Simulation summary

Formula; Space group; Theory; Cell volume per atom [Å³/atom]
TiSnO4; P21/c; DFT-PBE; 10.8